Compound; Symmetry; Case; Theory; Remark; Highest Γ-point phonon frequency [1/cm]
ordered YSc0.5In0.5N2; Cmmm, no. 65; +2.4% (001) biaxial strain; PBEsol; without LO-TO splitting; 590
TaPd; P4/nmm, no. 129; ε_biax = +3% in the (001) plane, all other strains zero; EAM (force field); "doubtful: it relaxed to a cell whose proportions differ from the given one's by over 8%; without LO-TO splitting"; 141
Ba4CaS5; R-3m; -; HSE06; without LO-TO splitting; 276
IrPdCuGa; F-43m, no. 216; under 2.5 GPa pressure; PBEsol; without LO-TO splitting; 222
AsSeCl; P21/m, no. 11; -; rVV10; without LO-TO splitting; 251
MnCo4Cd2In; Pmmm; on the lattice of MnCo4Al2In; SevenNet-l3i5 (machine-learned potential); without LO-TO splitting; 300
SO2Cl2 (sulfuryl chloride); Fdd2, no. 43; under 4 GPa pressure; r²SCAN+D3(BJ); without LO-TO splitting; 1430
Ba2LaFeO6; Fm-3m, no. 225; constrained to the Ba2ScFeO6 lattice; r2SCAN; without LO-TO splitting; 874
LaLuS3; Pnma, no. 62; -; MACE-MPA-0 (machine-learned potential); without LO-TO splitting; 345
BaHfBi2; R-3m, no. 166; -1% (0001) biaxial strain; HSE06; without LO-TO splitting; 130
AuCuHgSiS4; I-4, no. 82; -; PET-OMAD-S (machine-learned potential); without LO-TO splitting; 481
chalcopyrite magnesium silicon arsenide; -; under 1 GPa pressure; r2SCAN; without LO-TO splitting; 399
Zr3S4Te2; P-3m1, no. 164; -; rVV10; without LO-TO splitting; 305
Cd2HgBe2Se5; R3m; on the lattice of Cd2HgBe2S5; HSE06; without LO-TO splitting; 615
BiSb3SeTe5; Pm; -; rVV10; without LO-TO splitting; 156
ordered CaAs0.25P2.75; P1, no. 1; -; PBEsol; without LO-TO splitting; 454